Simulation summary

| crystal | system | functional | lowest Γ-point phonon frequency excluding acoustic modes (imaginary reported as negative) [cm^-1] |
|---|---|---|---|
| cassiterite (SnO<sub>2</sub>) | ε<sub>biax</sub> = +1.5% in the (001) plane, all other strains zero | rigid-ion Morse (force field) | 167.5 |
| Bi1 Sb1 Te3 | freestanding sheet, biaxial in-plane strain ε = +6% | PET-OMAD-S (machine-learned potential) | 40.53 |